## Co4 Fe3 Ga1(101) surface (P4/mmm), terminated by a half-occupied layer of Fe, with 2 Co beneath
r2SCAN results
work function Φ: 4.09 eV

## Au1 Sn1(001) surface (P2_1/m), Au-terminated, with Sn beneath
r2SCAN results
work function Φ: 4.34 eV

## Cu8O7 (Cm), (001) surface, ending in 2 O over 3 Cu
r2SCAN results
work function Φ: 5.32 eV

## Ca1 Pt1 Sr1(101) surface (Pnma), SrPt-terminated, with Sr beneath
r2SCAN results
work function Φ: 2.70 eV

## Al1 Fe2 Mn1(101) surface (I4mm), Fe-terminated, with Al beneath
r2SCAN results
work function Φ: 3.83 eV

## Al1 Ge1 Pd5(001) surface (P4/mmm), Ge-terminated, with 2 Pd beneath
r2SCAN results
work function Φ: 4.79 eV

## N1 Ti3(11-21) surface (P6_322), terminated by 2 Ti, with Ti beneath
r2SCAN results
work function Φ: 4.09 eV

## Ag1 Ge1 P3 Si1(100) surface (Cm), AgP-terminated, with Si beneath
r2SCAN results
work function Φ: 5.37 eV

## MoP2 (Cmc21), (021) surface, ending in P over P and Mo
r2SCAN results
work function Φ: 5.24 eV

## Ag2 Au1 S4 Si1(101) surface (I-42m), S-terminated, with Ag beneath
r2SCAN results
work function Φ: 6.40 eV

## Cu2 Ga1 La1 O7 Sr2(310) surface (Ima2), Ga-terminated, with O beneath
r2SCAN results
work function Φ: 3.82 eV

## Fe3 Si5 Y2(110) surface (P4/mnc), terminated by a half-occupied layer of Y, with Si beneath
r2SCAN results
work function Φ: 3.66 eV

## Al4 Ge2 Ni1 Y1(10-11) surface (R-3m), Y-terminated, with Al beneath
r2SCAN results
work function Φ: 3.36 eV

## Sr4Ti4O11 (Amm2), (011) surface, ending in half a plane of O over half a plane of O, Sr2Ti2O2, O, 2 O and O
r2SCAN results
work function Φ: 3.26 eV

## Ru1 Sb1(100) surface (Pnma), Sb-terminated, with Sb beneath
r2SCAN results
work function Φ: 4.65 eV

## L21 Ni2MnGa(111) surface, terminated by a half-occupied layer of Ni, with Mn beneath
r2SCAN results
work function Φ: 4.19 eV

## A15 Zr3Au(100) surface (Pm-3n), terminated by a half-occupied layer of Zr, with Zr2Au beneath
r2SCAN results
work function Φ: 3.58 eV

## Ga1 Ru2 Sc8(011) surface (Imm2), ScRu-terminated, with Sc beneath
r2SCAN results
work function Φ: 3.51 eV

## B2 Ru3 Y1(0001) surface (P6/mmm), terminated by 3 Ru, with YB2 beneath
r2SCAN results
work function Φ: 4.29 eV

## Sc2Ni3Pt3 (Pmmm), (001) surface, ending in NiPt over ScPt
r2SCAN results
work function Φ: 4.74 eV

## Al1 Ru3 Sc4(10-11) surface (R-3m), terminated by a half-occupied layer of Al, with Sc beneath
r2SCAN results
work function Φ: 3.51 eV

## α-CoSn3(100) surface, terminated by 2 Sn, with Co beneath
r2SCAN results
work function Φ: 4.30 eV

## Ni4Ge3Si (P21/m), (100) surface, ending in GeSi over 4 Ni
r2SCAN results
work function Φ: 4.86 eV

## Pb1 Te3(001) surface (P4/mmm), terminated by a half-occupied layer of PbTe, with 2 Te beneath
r2SCAN+rVV10 results
work function Φ: 4.58 eV